| Compound | Space group | System | Functional | Remark | Result |
|---|---|---|---|---|---|
| gallium boride Ga6B | P-1 | - | DFT (r2SCAN) | - | ρ 5.81 g/cm^3; formation energy ΔEcp relative to the most competing phases 98 meV atom⁻¹; crystal binding energy relative to isolated atoms 3.22 eV per atom; electronic density of states at the Fermi level N(EF) 0.18 per eV per atom |
| titanium boride Ti7B3 | P2_1/m | - | DFT (r2SCAN) | - | ρ 4.55 g/cm^3; formation energy ΔEcp relative to the most competing phases 26 meV atom⁻¹; crystal binding energy relative to isolated atoms 5.65 eV per atom; electronic density of states at the Fermi level N(EF) 0.47 per eV per atom |
| PtMoS4 | Pm | - | r2SCAN+rVV10 | - | net spin moment 0.0 μ_B/atom |
| Er8Mn7O24 | P-1 | - | r2SCAN+U | - | B0 177 GPa |
| NaAuHfO3 | C2/m | - | DFT (r2SCAN) | - | formation energy per atom -2.4 eV per atom |
| titanium tungsten boride Ti5WB9 | Cmcm | - | DFT (r2SCAN) | - | calculated energy gap 0.0 eV |
| Mn2Re4O16(O2)·12H2O | P-1 | - | r2SCAN+rVV10 | - | ρ 3.50 g/cm^3; formation energy ΔEcp relative to the most competing phases 49 meV atom⁻¹; crystal binding energy relative to isolated atoms 4.31 eV per atom |
| GeWO4 (010) surface | Pnna | - | DFT (r2SCAN) | - | ionisation energy 6.2 eV |
| rubidium lithium iron oxide RbLiFe2O4 | I4/mmm | - | r2SCAN+U | - | cell volume per atom 15 Å^3/atom |
| scandium tin oxide Sc2SnO4 | P2_1/c | - | r2SCAN+rVV10 | - | ρ 4.66 g/cm^3; formation energy ΔEcp relative to the most competing phases 55 meV atom⁻¹; crystal binding energy relative to isolated atoms 6.49 eV per atom |
| intermetallic NbGa4 | Im-3m | - | DFT (r2SCAN) | - | cell volume per atom 22 Å^3/atom |
| intermetallic Cs6MgTl6Sn6 | R-3 | - | DFT (r2SCAN) | - | formation energy per atom -0.3 eV per atom |
| intermetallic Nd2PdPb | C2/c | - | DFT (r2SCAN) | - | ρ 8.79 g/cm^3; formation energy ΔEcp relative to the most competing phases 23 meV atom⁻¹; electronic density of states at the Fermi level N(EF) 0.40 per eV per atom |
| TiGaIn3Fe6MnO18 (10-10) surface | P312 | - | r2SCAN+U | may be polar | surface energy per unit area 1.3 J m-2 |
| Cr2Se2IBr | P3m1 | - | r2SCAN+rVV10 | - | ρ 5.31 g/cm^3; formation energy ΔEcp relative to the most competing phases 36 meV atom⁻¹; crystal binding energy relative to isolated atoms 3.45 eV per atom |
| lutetium rhodium oxide Lu3RhO6 | P2_1/c | (11-2) slab | r2SCAN+rVV10 | - | surface energy per unit area 1.8 J m-2 |